1. Ba3La2Al2O7(O2)2 in I4/mmm: HSE06 calculated Eg (direct) 3.64 eV